bare Mo(110) slab, surface Mo atom (bonded to 10 Mo, and to C and Mo of the adsorbate; 0.1 Å above the adsorbate-free surface's top heavy atom) beside intact adsorbed Mo(C6H6)2, adsorbate coverage of 0.89 per nm² by PBEsol ΔSCF on r²SCAN+rVV10 geometries (remark: its lab check passed, but had no case like this; partly dissociated, with a bond stretched by over 18%; at best metastable, as a reacted form is lower) => Mo 3d5/2 BE (vs. E$_F$, one-point calibration to experiment) 227.85 eV, Mo 3d5/2 core-level shift with respect to the substrate line -0.04 eV